crystal & symmetry & case & functional & remark & result \\
\hline
bixbyite In2O3 & Ia-3 & Mo on In's site next to a vacancy of In, on the In site with 6 O neighbours at a mean 2.18 Å and the In site with 6 O neighbours at a mean 2.19 Å, net spin 1 μB at charge +1 and 0 μB at charge 0 & HSE06 & one charge is never the lowest (negative U); the carrier changes its orbital on the way; such barriers missed their lab check, and real ones can be far lower & classical electron capture barrier at charge +1 from the configuration coordinate diagram 0.04 eV; Marcus barrier for conduction-band electron capture by the +1 charge state 0.06 eV \\
bare Cu(100) surface & - & ordered monolayer of the carboxylic acid C13H10O2 (R-COOH → RCOO* + ½ H2, R = biphenyl-4-yl), 4.51 molecules per nm², 2 per cell & optB88-vdW on rev-vdW-DF2 geometries & not checked against measurements; noisy by about 0.05 eV & Φ_bare 4.83 eV \\
trimethylsilylated α-cristobalite SiO2(101) (2.4 OSiMe3/nm², 2.4 OH/nm²) & - & surface Si atom (bonded to O and 2 C, and to O of the adsorbate; 1.2 Å below the adsorbate-free surface's top heavy atom) beside reacted trifluoroacetylacetone (enol) (turned into C6H8F3O2 (with CH3 from the slab, on Si)), coverage 0.61 per nm² & r²SCAN on r²SCAN+rVV10 geometries & one of several forms of this termination; other products may be lower & atoms-in-molecules (AIM) charge on Si in the ground state 3.00 e; q_Bader(Si) with the core hole (hole charge included) 2.58 e \\
Si(110) surface with all other sites capped by H & - & band of the bend of SiH bonded to two Cl and Ge (the higher in wavenumber of 2 such; one mode per cell) at the reacting site after the step SiHCl3(g) → SiHCl2* + Cl* (at two bonded surface atoms (bare Ge and bare Ge)), 1.3 nm² cell & rev-vdW-DF2 & not checked against measurements; the product may have lower forms & IR intensity per cell with the field normal to the surface 1.3 km/mol \\
4H-SiC(000-1):H, one H per outermost C atom & - & recoil ejection of Si from the surface, kick along the outward normal to the Si atom, which has 4 Si-C bonds to the surface and lies 1.70 Å below the highest atom, 0.98 nm² cell at 0 K, one trajectory after a recoil of 17.81 eV & r²SCAN molecular dynamics & - & magnetization integrated over the atomic spheres of the Si at 54.55 fs 0.32 Bohr magnetons; magnetization integrated over the atomic spheres of the Si at 78.99 fs 0.56 Bohr magnetons; magnetization integrated over the atomic spheres of the Si at 111.68 fs 0.56 Bohr magnetons \\
inward transport of nitrogen atoms at the (10-11)-oriented ruthenium surface & - & the most weakly bound atom of an adsorbed layer of 4.5 N atoms/nm² (3 per cell), with the others left on the surface, from its most stable site on the surface to that up to 2.15 Å deep & rev-vdW-DF2 & not checked against measurements & ZPE-uncorrected overall barrier 1.73 eV; change in the energy barrier on including zero-point energy -0.01 eV; pre-exponential factor at 300 °C 6.7e+12 s⁻¹ \\
aluminum diffusion along the [-111]-tilt Σ13 (431) symmetric grain boundary in bcc Mo & - & - & PBEsol & the same calculation in r2SCAN missed its lab check & activation energy Q for diffusion parallel to [-111], incl. any defect formation 2.51 eV; activation energy Q for diffusion parallel to [2-57], incl. any defect formation 2.84 eV; change in diffusion activation energy from bulk to boundary (direction of lowest activation energy) -1.76 eV; ΔQ + E_seg for the direction of lowest activation energy, with ΔQ = Qgb − Q_bulk -1.86 eV \\
β-Si3N4(0001) with 6.0 NH2/nm² and 6.0 NH/nm² & - & band of the symmetric N-H stretch of NH2 bonded to Hf (2 modes per cell) at the reacting site after the step N-Hf(NH2)(NEtMe)2* + NH3 → N-Hf(NH2)2(NEtMe)* + HNEtMe (earlier: Hf(NEtMe)4 binds at N-H and loses NEtMe as HNEtMe, then NH3 replaces the grafted group's NEtMe with NH2, releasing HNEtMe), 1.5 nm² cell & r²SCAN+rVV10 & the product may have lower forms & average bond length for the stretching mode 1.012 angstrom; interatomic force constant along the bond axis, from the Cartesian Hessian 41.7 eV/Å² \\
monoclinic HfO2(001)/amorphous SiO2 stack & - & O atom (bonded to 1 O at 1.44 Å, 1 Hf at 2.06 Å and 1 Y at 2.44 Å; bonded to the added Y; 0.6 Å into the monoclinic HfO2 from the interface) at Y on Hf's site (charge +1; 1.0 Å into the monoclinic HfO2 from the interface) in a stack & PBEsol ΔSCF on HSE06 geometries & atoms' shifts narrowly missed their lab check; one small model of the interface; a final state kept from drawing electrons into an empty level & O 1s chemical shift relative to the same atom in the absence of the defect 2.96 eV; O 1s initial-state shift referenced to the same atom without the defect 2.92 eV; final-state contribution to the O 1s core-level shift relative to the same atom without the defect 0.04 eV \\
aqueous [WO(C6H4O2)(C6H5O2)2] & - & distorted octahedral, singlet, ligand bound by 4 phenolic O and 1 phenolic OH, protonated at coordinated phenolic O and phenolic O; ligand, in any protonation state: catecholate & ωB97M-V/SMD//B3LYP-D4 with no outer waters & - & net atomic charge of tungsten from intrinsic atomic orbitals 2.10 e; mean intrinsic atomic orbital (IAO) charge per C6H5O2 ligand -0.31 e; q_IAO(C6H4O2 ligand) -0.88 e; O(oxo) IAO charge -0.60 e; IAO charge on the most positive H 0.449 e \\
anatase TiO2 (I41/amd) with Cl on 0.781% of the O sites (4.6×10²⁰ cm⁻³) & - & periodic array of neutral dopants, at the undoped r2SCAN lattice, site symmetry m & r²SCAN & the same calculation in HSE06 missed its lab check; another form is close in energy, and other methods may prefer it & spin-orbit correction to the optical effective mass m*_opt in a rigid-band model of the pristine host at equal electron density 0.0 % \\
a single Sb adatom on Au(111) & - & - & RPBE & not checked against measurements & adatom binding energy relative to the free atom (negative = bound) -2.652 eV \\
gaseous BMe2(OPh) & - & name: dimethyl(phenoxy)borane & B2GP-PLYP-D3(BJ)//ωB97X-D3(BJ) & not checked against measurements & ionization energy without geometry relaxation 8.85 eV; ionization energy (adiabatic) 8.37 eV \\
gas-phase reaction HfF(OMe)3 → Hf(OMe)3 + F & - & - & a collision-limit estimate on ωB97M-V//PBE0-D3(BJ) & not checked against measurements & upper limit of log10 k∞ (k∞ in s⁻¹) at 200 °C -55.3; upper limit of log10 k∞ (k∞ in s⁻¹) at 300 °C -42.5; upper limit of log10 k∞ (k∞ in s⁻¹) at 400 °C -33.5 \\
polar orthorhombic (Pca21) ZrO2 with Mg on 6.25% of the cation sites and Mo on 6.25% of the cation sites & - & stress-free, one quasi-random Zr28Mg2Mo2O64 cell, uniform polarization reversal with oxygen crossing the cation planes, through Pbcm & r²SCAN+rVV10 & not checked against measurements & energy barrier for polarization reversal 110.8 meV per formula unit; relative energy of the reversed state (initial state = 0, dopants not redistributed) 3.5 meV per formula unit; half the switched polarization along c 68.5 μC/cm² \\
SiH3N(CH3)2* dissociation to SiH2N(CH3)2* and H* on NiSi(010) with mixed Ni/Si termination (indexed with b < a < c) & - & - & harmonic transition-state theory on r²SCAN+rVV10//rev-vdW-DF2 & the same calculation in rev-vdW-DF2 missed its lab check on barriers & log₁₀ of the forward rate constant kf (s⁻¹) at 200 °C 13.0; log₁₀ of the forward rate constant kf (s⁻¹) at 300 °C 13.0; log₁₀ of the forward rate constant kf (s⁻¹) at 400 °C 13.1; log10 of the backward rate constant in site⁻¹ s⁻¹ at 300 °C and unit coverages 5.9; log10 of the probability of reaction per surface impingement from the gas at 300 °C 0.0 \\
bare GaN(10-10) surface & - & ordered monolayer of the phosphonic acid C2H7O3P (R-PO(OH)2 → RPO3H* + H*, R = ethyl, H* on a surface anion) & BEEF-vdW on rev-vdW-DF2 geometries & not checked against measurements; a small difference, which magnifies errors; at one density or more, protons moved, so the layer isn't quite the equation's product & differential reaction energy per molecule from 2.43 to 3.04 molecules/nm² (negative = favorable) -5.4 eV; differential reaction energy per molecule from 3.04 to 4.06 molecules/nm² (negative = favorable) -1.2 eV \\
hydrogen interstitial (H_i) in amorphous Ga-Sn oxide with Ga:Sn = 1:1 & - & mean over sites & DD-PBE0 & a learned potential made the glass; not checked against measurements & thermodynamic transition level (+1/-1) below EC (only the hydride considered at q = -1) -0.63 eV \\
indium zinc oxide (amorphous, 2 In per 1 Zn) & - & O atom (bonded to 4 In; 3.71 Å from the defect) at an O vacancy holding two H (charge +2; as one H on metal and a hydroxyl; the missing O was bonded to 2 In and 2 Zn; nearest metals Zn at 2.2 Å, In at 2.2 Å, Zn at 2.3 Å, In at 2.6 Å and In at 2.9 Å) & LAK on r²SCAN geometries & such values missed their lab check; a learned potential made the glass; includes a lasting rearrangement of the glass & nuclear quadrupole coupling constant C_Q of ¹⁷O 2.04 MHz \\
(10-10) face of AlN whose topmost Al atoms each carry one NH2 and whose topmost N atoms each carry one H & - & band of the rock of NH2 bonded to Hf (the lower in wavenumber of 2 such; 2 modes per cell) at the reacting site before the step N-H* + N-Hf(NH2)3* → (N)2Hf(NH2)2* + NH3 (earlier: HfCl4 binds at N-H and loses Cl as HCl, then NH3 replaces the grafted group's Cl with NH2, releasing HCl (three times)), 0.9 nm² cell & rev-vdW-DF2 & less sure, as it couples to atoms that were held & intensity-weighted ⟨ν̃_harm⟩ 492 cm^-1 \\
a-HfO2 surface at a coverage of 6.7 OH/nm² & - & band of the antisymmetric Hf-O stretch of O bonded to two Hf (mixed with the bend of OH bonded to two Hf; one mode per cell) at the reacting site after the step O-H* + HfCl4 → O-HfCl3* + HCl, 1.2 nm² cell & PBEsol & not checked against measurements; one small patch, and a learned potential made the glass; the product may have lower forms & IR intensity per cell with the field normal to the surface 37 km/mol \\
an extra Ag atom in amorphous In2O3 & - & charge +1, Fermi level at mid-gap, mean over cells' lowest sites & r²SCAN & not checked against measurements; a learned potential made the glass & solution energy relative to bulk Ag 0.36 eV; solution energy relative to a free Ag atom -2.51 eV \\
reaction Hf(MeCp)2* → Hf(MeCp)* + (MeCp)* on Si-terminated HfSi(210) (axes b < c < a) & - & - & harmonic transition-state theory on r²SCAN+rVV10//rev-vdW-DF2 & the same calculation in rev-vdW-DF2 missed its lab check on barriers & log₁₀ of the forward rate constant kf (s⁻¹) at 200 °C 4.1; log₁₀ of the forward rate constant kf (s⁻¹) at 300 °C 5.7; log₁₀ of the forward rate constant kf (s⁻¹) at 400 °C 6.8; log10 of the backward rate constant in site⁻¹ s⁻¹ at 300 °C and unit coverages 4.5 \\
low-density a-InGaZnO4 (ρ = 5.53 g/cm³) & - & In atom (with a share of the trapped electrons; neighbours O at 2.09, 2.10 and 2.18 Å; nearest metal In at 2.81 Å; 2.47 Å from the defect) at an O vacancy holding one H (charge -1; as H on metal; the missing O was bonded to 3 In and 1 Zn; nearest metals Zn at 2.1 Å, In at 2.3 Å, In at 2.5 Å, In at 2.5 Å and In at 2.8 Å) & HSE06 on r²SCAN geometries & such values missed their lab check, which had only other elements; a learned potential made the glass; it may ionize in a larger cell; metals trap two of the electrons, and in HSE06 such forms are almost never as stable as charge +1 & QCC C_Q for In-115 307 MHz; electric field gradient asymmetry parameter 0.51 \\
Si(OSiH3)2(OH)-OH + OH⁻ Si-O bond-cleavage step in water, on a cluster model of SiO2 & - & 3 further explicit waters, etchant at 1 mol/L, associative path & ωB97M-V/SMD//B3LYP-D4 & this method missed its lab check; the change with temperature is unreliable & largest free energy barrier at 80 °C measured from the reactants or any preceding minimum 57.0 kJ mol⁻¹; log10 of the per-bond transition state theory rate in s⁻¹ at 80 °C in 1 M etchant 4.4 \\
MgZnO2 (Pmc21) with In on 3.12% of the Zn sites (6.6×10²⁰ cm⁻³) & - & ordered alloy, periodic array of neutral dopants, at the undoped r2SCAN lattice, no spin-orbit coupling & TASK on r²SCAN geometries & the same calculation in HSE06 missed its lab check & calculated change in Eg on adding as many electrons to the undoped host in jellium -0.048 eV; increase in the absorption threshold energy on adding the same number of electrons to the undoped host in jellium 0.652 eV; optical mass of the pristine host at the same free-electron density with compensating jellium 0.456 m₀; intraband plasma frequency of the pure host at equal electron doping with a homogeneous neutralizing background 1.41 eV \\
solid Co(hfac)2(H2O)2 & - & molecular crystal, space group C2/c, 2 formula units per primitive cell & rev-vdW-DF2 & the crystal has an imaginary mode & volumetric mass density 2.115 g/cm^3; unit cell dimension along the unique axis 8.022 angstrom \\
reaction Rh(EtCp)(chd)* → Rh(chd)* + (EtCp)* on Rh(100) & - & chd: 1,3-cyclohexadiene & harmonic transition-state theory on RPBE//rev-vdW-DF2 & the path may rise further; only an estimate, as no saddle converged & log10 of the backward rate constant in site⁻¹ s⁻¹ at 300 °C and unit coverages -7.0; log10 of the probability of reaction per surface impingement from the gas at 300 °C -8.9 \\
amorphous In-Ga-Zn oxide (In:Ga:Zn = 1:4:1) & - & H atom (of a hydroxyl; nearest O at 0.981 and 1.97 Å; its O has Ga at 1.93 Å (which has 4 O), Zn at 1.95 Å (4 O)) at an O vacancy holding two H (charge +2; as one H on metal and a hydroxyl; the missing O was bonded to 2 Ga and 1 Zn; nearest metals Ga at 1.9 Å, Ga at 2.2 Å, Zn at 2.6 Å, Ga at 3.0 Å and Ga at 3.6 Å) & LAK on r²SCAN geometries & such values missed their lab check, which had only other elements; a learned potential made the glass & ²H NMR quadrupolar coupling parameter C_Q 0.247 MHz; electric field gradient asymmetry parameter 0.06 \\
Ge(111), with one H on each top Ge atom & - & etch step (*Ge)SiH2(OH) + HCl(g) → *GeH + SiH2Cl(OH)(g) (HCl breaking the last Si-Ge back bond), 1.25 nm² cell & transition-state theory on rev-vdW-DF2//r²SCAN+rVV10 & r2SCAN+rVV10 missed its lab check on barriers & log₁₀[r(1 Torr, 25 °C)/s⁻¹] for reaction from the gas phase (r per free site) -12.9; log₁₀[r(1 Torr, 250 °C)/s⁻¹] for reaction from the gas phase (r per free site) -6.4; log₁₀[r(1 Torr, 600 °C)/s⁻¹] for reaction from the gas phase (r per free site) -2.8; log10 of the elementary-step rate constant in s⁻¹ from the adsorbed state at T = 25 °C -7.5; log10 of the elementary-step rate constant in s⁻¹ from the adsorbed state at T = 250 °C 0.9; log10 of the elementary-step rate constant in s⁻¹ from the adsorbed state at T = 600 °C 5.4 \\
F occupying an interstitial site under the Si-terminated (021) face of C49-TiSi2 & - & axes a < c < b, 1.2 F atoms/nm², most stable site 2.37 to 4.73 Å deep & RPBE on rescaled rev-vdW-DF2 geometries & the same calculation in rev-vdW-DF2 missed its lab check on pure metals; the real surface would probably be partly covered by its own adatoms; metastable, as a structure with a displaced host atom lies lower & ΔE_abs(F) vs. HF(g) − ½ H2(g) (< 0 exothermic) 3.13 eV; energy relative to adsorbed F 4.13 eV \\
theta-Al2O3 & C2/m & Hf on Al's site next to interstitial H, in its lowest form at each charge & r²SCAN & the pair may not be bound; not checked against measurements & P_min (q = +2, EF at VBM), lowest principal value of the elastic dipole tensor Pij (P > 0 for expansion) 14.0 eV; intermediate principal value of the elastic dipole tensor (positive = expansive) for charge state +2, Fermi level at the VBM 20.3 eV; highest principal component of the elastic dipole tensor, P_max (charge state +2, Fermi level at the valence band maximum, positive for expansion of the host) 20.8 eV \\